{"formula": "HI adsorbed on Ru(0001) precovered with 3.1 Me-amd per nm²", "case": "1.59 nm² cell, Me-amd: N,N'-dimethylacetamidinate", "xc": "r2SCAN+rVV10//rev-vdW-DF2", "remark": "the same calculation in rev-vdW-DF2 missed its lab check on clean surfaces", "adsorption energy E_ads (negative = bound) [eV]": -0.36}
{"formula": "amorphous InGaO_x (In/Ga = 2/1)", "case": "O atom (bonded to 2 In and 1 Ga at 1.87 to 2.14 Å) (the lower in coupling of 2 such), quenched, defect-free, sample ID 8", "xc": "r²SCAN", "remark": "such values missed their lab check; a learned potential made the glass", "C_Q (e²qQ/h) of ¹⁷O [MHz]": 3.37, "quadrupolar asymmetry parameter ηQ": 0.69}
{"formula": "PtAl₂ intermetallic", "sg": "#225", "case": "Ca diffusion by exchange with a vacancy, at an Al lattice site with a paired Al vacancy, rich limits bounded by the pure elements or by spontaneously forming vacancies, no competing compounds included", "xc": "optB86b-vdW on r2SCAN geometries", "remark": "the same calculation in r2SCAN missed its lab check; diffusion in real samples may be far faster", "Q with thermal equilibrium vacancies (Pt-rich limit) [eV]": 1.34, "Q with thermal equilibrium vacancies (Al-rich limit) [eV]": 2.67}
{"formula": "wurtzite AlN with Mg on 8.33% of the cation sites and Zr on 8.33% of the cation sites", "case": "(0001) film at -3% biaxial strain, one quasi-random Al40Mg4Zr4N48 cell, lowest unconstrained path found for polarization reversal in 48 formula units", "xc": "r2SCAN+rVV10", "transition-state volume per cation [Å3]": 21.37, "(c/a)_TS": 1.691, "computed band gap (at the transition state) [eV]": 2.33}
{"formula": "amorphous Ga-Zn oxide (Ga:Zn = 1:5)", "case": "O atom (bonded to 1 Ga and 2 Zn; 2.68 Å from the defect) at an O vacancy (charge 0; the missing O was bonded to 4 Zn; nearest metals Zn at 1.5 Å, Zn at 1.7 Å, Zn at 2.4 Å, Zn at 2.9 Å and Zn at 3.0 Å)", "xc": "r²SCAN", "remark": "not checked against measurements; a learned potential made the glass; includes a lasting rearrangement of the glass; with the core hole its sign may differ", "initial-state ΔBE(O 1s) vs. the O mean in the defect-free film [eV]": -0.36, "defect-induced initial-state shift in the O 1s binding energy of the same atom [eV]": 0.26}
{"formula": "amorphous In-Ga-Zn oxide (In:Ga:Zn = 1:3:2)", "case": "Zn atom (bonded to 4 O; 3.82 Å from the defect) at interstitial H (charge -1; as a hydroxyl; nearest metals Ga at 2.3 Å, Zn at 2.5 Å, Zn at 3.0 Å, In at 3.2 Å and Zn at 3.4 Å)", "xc": "r²SCAN", "remark": "such values missed their lab check; a learned potential made the glass; metals trap two of the electrons, and in HSE06 such forms are almost never as stable as charge +1", "⁶⁷Zn NMR quadrupolar coupling parameter C_Q [MHz]": -17.2, "quadrupolar asymmetry parameter ηQ": 0.62}
{"formula": "(0001) face of wurtzite-structure ZnO after hydroxylation, carrying 5.6 OH bridges per nm²", "case": "In atom (bonded to 2 O of the surface) of the adsorbed product of the step O-H* + InCp → O-In* + CpH, θ = 0.92 nm⁻²", "xc": "PBEsol ΔSCF on r2SCAN+rVV10 geometries", "remark": "its lab check passed, but had no case like this; the slab has an unscreened polarization field; the slab's own field lowers the top's lines by roughly 0.2 eV against the substrate's; its calibration, in a metal, may not carry over; the product may have lower forms", "binding energy Eb of the indium 3d5/2 level with respect to the vacuum level of the surface without adsorbates (calibrated to one measured line) [eV]": 447.78}
{"formula": "diffusion of the pair of substitutional C and a vacancy on Si sites along the (211) twin boundary in C11b WSi2", "xc": "r²SCAN", "remark": "not checked against measurements", "migration energy along [12̄0] [eV]": 1.52, "migration energy along [215̄] [eV]": 1.52, "minimum migration barrier over directions, relative to the bulk value [eV]": -0.21}
{"formula": "Mg-Si co-doped wurtzite Al₀.₇₅Sc₀.₂₅N with 8.33% Mg and 8.33% Si on the cation sites", "case": "cell relaxed to zero stress, single Al₂₈Sc₁₂Si₄Mg₄N₄₈ SQS, all units switched together via the layered hexagonal phase", "xc": "GGA-PBEsol", "remark": "not checked against measurements", "switching barrier Eb [meV per formula unit]": 94.9, "ΔE between final and initial polarization states, E_final − E_initial, with dopants kept on their original sites [meV per formula unit]": 12.2, "switched charge density along c divided by two (Ps) [μC cm⁻²]": 113.7}
{"formula": "amorphous InGaZnO_x (In/Ga/Zn molar ratio 2/1/1)", "case": "O atom (bonded to 2 In, 1 Ga and 1 Zn; 2.75 Å from the defect) at an O vacancy holding one H (charge -1; as H on metal; the missing O was bonded to 1 In and 2 Ga; nearest metals Ga at 1.9 Å, Ga at 2.0 Å, In at 2.3 Å, In at 3.0 Å and Zn at 3.5 Å)", "xc": "r²SCAN", "remark": "not checked against measurements; a learned potential made the glass; it may ionize in a larger cell; metals trap two of the electrons, and in HSE06 such forms are almost never as stable as charge +1; without the cell's charged background, about 0.2 eV higher per unit of positive charge; with the core hole its sign may differ", "initial-state ΔBE(O 1s) vs. the O mean in the defect-free film [eV]": -0.18, "defect-induced initial-state shift in the O 1s binding energy of the same atom [eV]": -0.01}
{"formula": "decomposition of surface-bound MoF₅ to surface-bound MoF₄ and F on Mo(110) with 10.7 coadsorbed H atoms per nm²", "case": "lateral cell area: 1.12 nm²", "xc": "optB88-vdW//rev-vdW-DF2", "remark": "the same calculation in rev-vdW-DF2 missed its lab check on clean surfaces' barriers", "transition-state energy relative to the gas-phase reactant [eV]": -3.03, "TS energy shift, covered minus clean surface, gas-referenced [eV]": 0.97}
{"formula": "Al₂SbAs", "sg": "#115", "case": "substitutional H on the As site, ordered alloy", "xc": "DD-RSH-CAM", "remark": "spin-orbit coupling matters here, and is left out; a charge may not be stable", "(0/2-) CTL above the VBM [eV]": 1.31, "(0/2-) CTL below the CBM [eV]": 0.11}
{"formula": "zinc-blende InP", "sg": "#216", "case": "substitutional O on the P site adjacent to the In vacancy, charge -1, spin 1/2, about Cs symmetry, nucleus: P with 4 In at 2.56 to 2.57 Å, 4.05 Å from the atom with the most spin", "xc": "r2SCAN on HSE06 geometries", "Voronoi atomic spin population ρ [electrons]": 0.041}
{"formula": "w-AlN", "case": "substitutional Zr on the Al site adjacent to the H interstitial, charge -1, spin 1/2, about Cs symmetry, nucleus: N with 3 Al at 1.81 to 1.90 Å and 1 Zr at 2.09 Å, 2.09 Å from the atom with the most spin, mean of 2 alike", "xc": "DD-PBE0 on HSE06 geometries", "isotropic part of the nitrogen-14 hyperfine tensor [MHz]": 2.99, "nitrogen-14 anisotropic hyperfine parameter (A∥ − a)/2 [MHz]": 1.66, "CQ(¹⁴N) [MHz]": -0.87, "Voronoi atomic spin population ρ [electrons]": 0.044}
{"formula": "4H-SiC (P63mc) at a substitutional Ti doping level of 7.6×10²⁰/cm³ (1.56% of C lattice sites)", "case": "neutral dopants periodically arranged on quasi-cubic sites (4 Si neighbors, Cs symmetry), undoped lattice constants from r2SCAN, SOC omitted", "xc": "TASK on r2SCAN geometries", "remark": "not checked against measurements", "computed mean energy of the lowest Ti d level in the gap (above the valence band edge) [eV]": 1.14, "computed bottom of the lowest Ti d level in the gap (above the valence band edge) [eV]": 1.00, "computed top of the lowest Ti d level in the gap (above the valence band edge) [eV]": 1.29, "filling of the lowest Ti d level in the gap [%]": 100, "share on Ti of the lowest Ti d level in the gap [%]": 45}
{"formula": "aqueous cleavage of the Si-H bond of SiF₃-H by HF₂⁻ with NH₄⁺", "case": "microsolvated by 3 additional H2O, c(preassociated etchant) = 1 mol/L, associative path", "xc": "DLPNO-CCSD(T)/CBS//B3LYP-D4 plus ωB97M-V/SMD solvation", "remark": "this method missed its lab check", "free energy of the adduct INT4 relative to the isolated reactants at 25 °C [kJ/mol]": 0.4, "Gibbs energy of the fifth transition state relative to the separated reactants (Si-H breaks and H transfer, 25 °C) [kJ/mol]": 11.7, "ΔGPC relative to isolated reactants (T = 25 °C) [kJ/mol]": -124.4}